Computed values

Q: What does DFT (r2SCAN) give for Mg$_{8}$IrGa$_{2}$ (space group C2/m, monoclinic)?
A: The L* (CIELAB colour) is 85, the redness (a*) is 1, the color parameter b* is -1 and the chroma in the CIE L*a*b* colour space is 1.

Q: What does DFT (r2SCAN) give for Ti$_{2}$NiP (space group P2$_{1}$/m, monoclinic)?
A: The L* (CIELAB colour) is 75, the redness (a*) is -1, the color parameter b* is -1 and the chroma in the CIE L*a*b* colour space is 1.

Q: What does r²SCAN+rVV10 give for LaInSb$_{2}$ (space group P4/mmm, tetragonal)?
A: The L* (CIELAB colour) is 82, the redness (a*) is 3, the color parameter b* is 5 and the chroma in the CIE L*a*b* colour space is 6.

Task: estimate the DFT (r2SCAN) result for Pd2Pt5Cu2 (space group C2/m).
Answer: L* (CIELAB colour) 87, redness (a*) 1, color parameter b* 4 and chroma in the CIE L*a*b* colour space 4